{"compound": "chalcopyrite-type ZnSnSb2", "system": "(1 1 0) slab", "method": "RPA, on RPBE's structures", "ΔE_ads of OH at the RPA level [eV]": 0.08}
{"compound": "Ti3Nb2MoB4", "space_group": "No. 38", "system": "(1 0 0) slab, sites: 1", "method": "RPA, on RPBE's structures", "ΔE_ads of OH at the RPA level [eV]": -2.56}
{"compound": "Rh4GaGe3", "space_group": "No. 146", "system": "(02-21) slab", "method": "RPA, on RPBE's structures", "ΔE_ads of OH at the RPA level [eV]": -0.43, "E_ads(O) from the RPA [eV]": 0.14, "RPA adsorption energy of O relative to that of OH [eV]": 0.58}
{"compound": "Ti3CrCo2", "space_group": "No. 65", "system": "(0 1 0) slab, sites: 1", "method": "RPA, on RPBE's structures", "ΔE_ads of OH at the RPA level [eV]": -1.99}
{"compound": "NiAs-type PtSn", "space_group": "No. 194", "system": "(10-10) slab", "method": "RPA, on RPBE's structures", "ΔE_ads of OH at the RPA level [eV]": -0.06}
{"compound": "PtSnBi", "space_group": "P2/m", "system": "(110) surface", "method": "RPA, on RPBE's structures", "ΔE_ads of OH at the RPA level [eV]": -0.11, "E_ads(O) from the RPA [eV]": 0.55, "RPA adsorption energy of O relative to that of OH [eV]": 0.66}
{"compound": "PrRhIn", "space_group": "No. 189", "system": "(0001) slab", "method": "RPA, on RPBE's structures", "ΔE_ads of OH at the RPA level [eV]": -1.81, "E_ads(O) from the RPA [eV]": -2.01, "RPA adsorption energy of O relative to that of OH [eV]": -0.19}
{"compound": "MgZn2-type KAg2", "system": "(0001) slab", "method": "RPA, on RPBE's structures", "remark": "relaxed again to a volume 13% larger than its try's", "ΔE_ads of OH at the RPA level [eV]": -0.29}
{"compound": "Nb2SnC MAX phase", "system": "(0001) slab, sites: 1", "method": "RPA, on RPBE's structures", "ΔE_ads of OH at the RPA level [eV]": -2.12}
{"compound": "φ-AgIn2", "system": "(1 1 0) slab", "method": "RPA, on RPBE's structures", "remark": "relaxed again to a volume 9% larger than its try's", "ΔE_ads of OH at the RPA level [eV]": -0.08}
{"compound": "arsenopyrite-type RhSb2", "system": "(1 0 0) slab", "method": "RPA, on RPBE's structures", "ΔE_ads of OH at the RPA level [eV]": 0.13}
{"compound": "CaAg2In", "space_group": "No. 225", "system": "(1 1 0) slab", "method": "RPA, on RPBE's structures", "remark": "relaxed again to a volume 9% larger than its try's", "ΔE_ads of OH at the RPA level [eV]": -1.08}